First-principles data

## CuIrAl (#47), substitutional silver on the copper site, substitution level 1/8
PBEsol results
lattice constant a: 2.787 Å
lattice constant b: 4.103 Å
lattice constant c: 4.274 Å
mean distance from the doped site to its 10 nearest neighbours: 2.820 Å
change in volume per atom: 1.475 %